| Crystal | Space group | Case | Method | Remark | Result |
|---|---|---|---|---|---|
| amorphous silicon oxycarbide with 9% C and no H (modelled as Si42C10O64) | - | reaction Si-C + NH3 → Si-NH2 + H-C of one molecule with one Si-C bond, at one 2.05 Å bond picked for a low transition state, with the attacked Si bonded to 2 O and 2 C, and the leaving C to 4 Si at angles of 100°, 101° and 113° to the bond | rev-vdW-DF2 on r2SCAN+rVV10 geometries | barely checked against measurements; the glass is a bond-switching model; probably about 0.2 eV too low, to judge by coupled cluster on molecules | ΔE‡ (relative to the separated gas molecule and glass) 0.38 eV; transition-state energy above the molecule's lowest state beside the bond 1.07 eV |
| polar o-HfO2 with 6.25% of the cations replaced by Eu and 1.56% of the O sites left vacant as compensation | - | stress-free, Hf30Eu2O63 SQS supercell, one configuration | DFT (LDA) | not checked against measurements | bulk modulus (Voigt–Reuss–Hill average) 226 GPa; Hill shear modulus, G_H 109 GPa |
| interstitial O in a stack of amorphous Ta2O5 between TiN(001) electrodes | - | 1.9 Å from the electrode's outer plane at interface 2, 8.6×10¹³ per cm² | DFT-r2SCAN | one site in one model; the oxide holds a little charge at the Fermi level; only its sign was checked against measurements | Δφ_bn (positive if EWF rises) 0.05 eV |
| hydroxylated α-cristobalite SiO2(101) (single silanols, 4.9 OH/nm²) | - | band of the symmetric Si-O stretch of O bonded to C and Si (mixed with the skeletal bend at Si bonded to C and three O; the higher in wavenumber of 2 such; one mode per cell) at the reacting site after the step O-H* + SiPh(OMe)3 → O-SiPh(OMe)2* + MeOH, A_cell = 1.6 nm² | rev-vdW-DF2 | such values missed their lab check in r2SCAN+rVV10; the product may have lower forms | band position (harmonic approximation) 757 cm^-1 |
| monoclinic HfO2 | P21/c | As on Hf's site, net spin 1 μB at charge -4 and 0 μB at charge -5 | DFT-r2SCAN | it has rearranged away from the named sites; one charge is never the lowest (negative U); such barriers missed their lab check, and real ones can be far lower | classical barrier to electron trapping by the defect in charge state -4, from configuration-coordinate curves 0.00 eV; nonradiative electron capture barrier in the Marcus approximation, charge state -4 before capture 0.00 eV |
| CO2 adsorbed on OH-terminated 4H-SiC(0001), with one OH on each top Si atom | - | non-dissociative adsorption, θ = 1.02 nm⁻² | r2SCAN+rVV10 | an idealized termination | shortest H-bond distance r(H···O), surface-donated 2.21 Å; maximum adsorption-induced C–O bond length change 0.002 Å |
| SiO2 on Si0.75Ge0.25(001) strained to Si | - | Si dangling bond (backed by two Si and one Ge, a centre of the Pb family) near the interface, 0.9 Å into the Si0.75Ge0.25 from interface 1, total charge 0, reaction: Si-H + H2O → Si-OH + H2 | DFT-r2SCAN | one path at one site in one model; an end point may not be fully relaxed; the reactants have a lower arrangement; not checked against measurements | forward reaction barrier 1.39 eV; E_FS − E_IS -0.42 eV |
| gas-phase silylation Ir(Me-amd)(CO)2 + SiH4 → Ir(SiH3)(CO)2 + HMe-amd | - | HMe-amd: N,N'-dimethylacetamidine, Me-amd: N,N'-dimethylacetamidinate | r2SCAN-D4//ωB97X-D3(BJ) | not checked against measurements | enthalpy of the singlet transition state for step 1 of 2 relative to the separated reactants at 298 K 32.1 kJ mol⁻¹ |
| bare (0001) face of ruthenium | - | tricarbonyl(2,3-dimethylbutadiene)ruthenium adsorbed on a full inhibitor layer of acetylacetone (enol) (bound by Hacac → C5H7O2* + ½ H2; 2.5 per nm²), surface cell area 1.57 nm², p = 10 Pa | transition-state theory on rev-vdW-DF2//r2SCAN+rVV10 | not checked against measurements; it binds more strongly between the inhibitors; rates may be too high at low temperature; with estimated vibrations | common logarithm of the fraction of sites occupied by the intact molecule at equilibrium at 250 °C, disregarding reactions -9.0 |
| amorphous InGaZnO4 | - | Ga atom (bonded to 4 O; 3.55 Å from the defect) at an O vacancy holding two H (charge 0; as two H on metals; the missing O was bonded to 1 In and 2 Ga; nearest metals Ga at 2.0 Å, Ga at 2.0 Å, In at 2.4 Å, Zn at 2.9 Å and Zn at 3.0 Å) | HSE06 on r2SCAN geometries | such values missed their lab check; a learned potential made the glass | quadrupole interaction constant C_Q of the ⁷¹Ga nucleus -5.8 MHz |
| NiAl | Pm-3m | step (edge ∥ [011]) on the (100) surface (Al termination), unreconstructed, one layer high, from the vicinal (5 -1 1) surface with terraces 10.1 Å wide, second lowest-energy edge termination in PBEsol at midway chemical potentials, whose least coordinated atom is Al with 6 neighbours, stoichiometric, for the Al atom with 13 neighbours within 2.98 Å | DFT-PBEsol | - | outward relaxation perpendicular to the vicinal surface relative to the bulk-terminated position -0.06 Å; average change from bulk in the lengths of bonds to neighboring atoms -0.8 % |
| an O vacancy near the interface of amorphous Al2O3 on bixbyite In2O3(001) | - | 0.1 Å into the amorphous Al2O3 from interface 1 | TASK | one site in one model; a metastable level in HSE06; a nearby site is lower; a lower state of another sort isn't counted; includes a wider rearrangement of the stack; a lower structure may be missing; the same calculation in HSE06 missed its lab check | ε(+2/+1) relative to the valence band maximum of bixbyite In2O3 2.42 eV |
| beta-Ga2O3 | C2/m | Mg on Ga's site, on the Ga site with 6 O neighbours at a mean 2.00 Å, net spin 2 μB at charge +1 and 1 μB at charge 0, in a metastable form at charge 0 | DFT-HSE06 | such values missed their lab check | effective phonon energy at charge +1, +1/0 configuration coordinate 30 meV; Franck–Condon relaxation energy in charge state 0 after a vertical transition from charge state +1 1.12 eV; Huang–Rhys factor in charge state 0, starting from the geometry of charge state +1 26; effective phonon energy at charge 0, +1/0 configuration coordinate 37 meV |
| α-Al2O3 | R-3c | iron dopant on an aluminum site (FeAl), charge state +2, 3 unpaired electrons, free-carrier scattering neglected, defect concentration 1 × 10²⁰ cm⁻³, directionally averaged | r2SCAN + T-matrix and Boltzmann transport | this method missed its lab check on dopants that give free carriers; the defect's scattering is probably a little low; leaves out scattering by the defect's spin or reorientation | lattice thermal conductivity (T = 300 K, boundary mean free path Λ_b = 20 nm) 11.5 W m⁻¹ K⁻¹; lattice thermal conductivity (T = 300 K, boundary mean free path Λ_b = 100 nm) 18.8 W m⁻¹ K⁻¹; lattice thermal conductivity (T = 300 K, boundary mean free path Λ_b = 1000 nm) 28.0 W m⁻¹ K⁻¹ |
| BaAl2Si2 | Pnma | r2SCAN structure, axes b < a < c | r2SCAN+SOC + Boltzmann transport with a constant relaxation time | the same calculation in r2SCAN missed its lab check on Hall coefficients for a constant mean free path; its Fermi surface is small, so slight doping could change this greatly; the mean Hall coefficient's sign depends on the scattering that is assumed; so anisotropic that a polycrystal's value can lie far from the mean | low-field ordinary Hall constant at 295 K for a field applied along the a direction (positive if hole-like) -8.79 ×10⁻¹⁰ m³/C; ordinary Hall coefficient for B ∥ b and ω_cτ ≪ 1 at 295 K (R_H < 0 for electrons) -12.2 ×10⁻¹⁰ m³/C; weak-field ordinary Hall constant at 295 K for a c-axis field (positive if hole-like) -72.1 ×10⁻¹⁰ m³/C; ordinary Hall coefficient R_0 in the weak-field limit at 295 K, averaged over directions (negative for electron-like carriers) -31.0 ×10⁻¹⁰ m³/C |
| fcc Ir | - | interstitial boron diffusion, path: the lowest for long-range travel | DFT-PBEsol | this method missed its lab check | migration volume ΔV_m = ∂E_m/∂P 3.0 Å^3; minimum ∂E_m/∂ε_biax over orientations, (111) plane, tensile strain positive -324 meV/%; dE_m/dε for in-plane biaxial strain, (111) plane (ε > 0 in tension, max. over orientations) -37 meV/%; dE_m/dε (uniaxial stress ∥ [100], tensile ε > 0) -32 meV/% |